formula; system; functional; remark; result
the reaction CH3CCH2* → CH2CCH2* + H* on Co(0001); -; harmonic transition-state theory on r2SCAN+rVV10//rev-vdW-DF2; the same calculation in rev-vdW-DF2 missed its lab check on barriers; "log10 of the forward rate coefficient in s⁻¹ at 200 °C 7.7; log10 of the forward rate coefficient in s⁻¹ at 300 °C 8.7; log10 of the forward rate coefficient in s⁻¹ at 400 °C 9.3"
amorphous Ga-Zn oxide (Ga:Zn = 1:2); Zn atom (bonded to 4 O at 1.92 to 2.02 Å) (the higher in coupling of 2 such), defect-free, quenched sample 1; r2SCAN with semicore states; "such values missed their lab check; a learned potential made the glass"; ⁶⁷Zn quadrupole coupling constant (C_Q) 18.6 MHz
free-standing ZrO2 slab (parent phase: monoclinic P21/c, orientation: (101), cation layers: 7); no adsorbates; one-shot HSE06 on r2SCAN+rVV10 orbitals and geometries; not checked against measurements; "surface energy per unit area (mean of both faces) 1.57 J m-2; total energy relative to the bulk m-phase (P21/c) 582.1 meV per cation"
rutile TiO2 with 1 Mg for Ti and 2 Ta for Ti in 8 formula units; lowest arrangement found, stress-free, space group Imm2, the ideal rutile cell's axes a ≤ b; LDA; "the same calculation in r2SCAN+rVV10 missed its lab check; functionals disagree on how polar it is; the cell is polar, so this may be a frozen ferroelectric's response; undoped rutile TiO2 comes out much too soft"; "soft TO mode frequency for E ∥ a 41 cm^-1; frequency of the soft mode polarized along b 41 cm^-1; soft phonon frequency for polarization along c 95 cm^-1; soft-mode dielectric strength normalised to the sum over all polar phonons (E ∥ a) 0.76; fractional soft-mode contribution to ε_ion along b 0.76; relative weight of the soft mode in the phonon part of the permittivity (E ∥ c) 0.54"
Cu(111) with adsorbed CHCHCCHCH; -; rev-vdW-DF2; this method missed its lab check; reaction energy of formation from gaseous CH4 and gaseous H2 7.17 eV
vacuum-separated Hf0.5Zr0.5O2 (010) slab containing 6 cation planes and constructed from the antipolar orthorhombic structure (space group Pbca); indexing basis (a, b, c) = (10.0, 5.2, 5.1) Å, interleaved Hf and Zr planes, ε_∥ = +1.5% (biaxial), both faces bare; r2SCAN+rVV10; "not checked against measurements; the k-mesh can miss a band edge"; "χ (from bulk CBM, face with higher E_vac) 4.61 eV; electron affinity from the bulk CBM at the surface with the lower vacuum level 4.56 eV"
aqueous cleavage of the Si-O bond of Si(OH)2-O in the ring Si(OH)2O(SiH2O)4 (a cluster model of SiO2) by HF; associative pathway, 3 additional explicit waters, etchant concentration 1 mol/L; r2SCAN-D4/SMD//B3LYP-D4; this method missed its lab check; "Gibbs free energy of the reactant complex relative to the separated reactants at 25 °C 9.2 kJ/mol; free energy of TS1 (Si–F formation with H transfer) relative to the isolated reactants at 25 °C 42.4 kJ/mol; ΔG(INT) vs. separated reactants (adduct, 25 °C) 28.7 kJ/mol; free-energy change from the separated reactants to the second transition state (Si–O bond scission accompanied by hydrogen transfer) at 25 °C 33.8 kJ/mol; G_rel of the product complex (25 °C, reference: infinitely separated reactants) 4.8 kJ/mol"
Mo(110) with adsorbed SiH3; -; r2SCAN+rVV10//rev-vdW-DF2; the same calculation in rev-vdW-DF2 missed its lab check; reaction energy of formation from gaseous SiH4 and gaseous H2 -2.36 eV
low-density a-InGaZnO4 model with ρ = 4.75 g·cm⁻³; O atom (bonded to 2 In, 1 Ga and 1 Zn at 1.95 to 2.29 Å), pristine, quenched model 4; r2SCAN with semicore states; "such values missed their lab check; a learned potential made the glass"; oxygen-17 quadrupolar coupling C_Q 3.14 MHz
diamond cubic Si; nitrogen–vacancy pair (N_{Si}–Va_{Si}), spin magnetic moments of 0 and 1 μB in charge states +1 and 0, respectively; HISS; "the carrier changes its orbital on the way; such barriers missed their lab check, and real ones can be far lower"; "Marcus electron-capture barrier, q = +1 1.20 eV; ΔE_b for hole capture, q = 0 (classical, from potential energy curves along the configuration coordinate) 0.23 eV; activation barrier for capture of a hole at charge 0, Marcus model 0.03 eV"
geminal-silanol-terminated α-quartz SiO2(0001) (9.7 OH nm⁻²); etch step (*O)2Si(OH)2 + H2O(g) → (*O)Si(OH)3 + *OH (H2O breaking the Si-O back bond, with a neighbouring group of the surface as the proton's relay), supercell cross-section 1.44 nm²; r2SCAN+rVV10; charges from the smooth valence density; net Bader charge on the Si atom involved in the reaction at the transition state 3.24 e
gaseous GaFI; name: fluoroiodogallium; r2SCAN-D4//ωB97X-D3(BJ); not checked against measurements; "vertical IE 9.13 eV; adiabatic ionization energy 8.25 eV; adiabatic electron affinity (EA_a) 2.95 eV"